{"compound": "second intermediate species formed as H3PO4 splits the silicon–oxygen bond of Si(OH)2F-OSi(OH)3 (a cluster mimicking SiO2) in aqueous solution", "system": "4 further explicit waters, etchant at 1 mol/L, associative path; at this point: adduct", "method": "B3LYP-D4/C-PCM", "Si-O distance (bond to the leaving group) [Å]": 2.055}
{"compound": "adsorbed SiCl4 on the Si-terminated (110) surface of Mo3Si at a preadsorbed Si coverage of 5.9 atoms nm⁻²", "system": "1.35 nm² cell", "method": "optB88-vdW//rev-vdW-DF2", "remark": "the same calculation in rev-vdW-DF2 missed its lab check on clean surfaces", "adsorption energy (negative if bound) [eV]": -0.53, "change in adsorption energy from the clean surface (positive if weaker) [eV]": 0.01}